compound; symmetry; method; remark; energy of mixing from Cd4HgSeTe4 and Zn4HgSeTe4 in the R3m structure [meV/atom]
Zn5Cd3Hg2Se2Te8; #6; DFT-r2SCAN; doubtful: it includes the strain energy of another functional's geometry; 4.053